First-principles data

With HSE06, we obtain for a Fe_Ga center in AuGaS₂ (space group Cc) a (0/1−) CTL above the VBM of 0.43 eV and a (0/1−) CTL below the CBM of 1.71 eV. With HSE06, we obtain for CaCuP₄O₁₂(001) surface (space group C2/c) (top layer 2 O, then O, from the bulk band edges) an ionisation energy of 9.90 eV.